Q: What does r²SCAN give for Ga substituting for Au (next to 3 In and 6 Lu) in LuAuIn (P31m) (1 in 9) (remark: doubtful)?
A: The substitution energy is 0.92 eV.

Q: What does GGA-PBEsol give for Fe12Pd3Pt (Im-3m)?
A: The incompressibility is 194 GPa.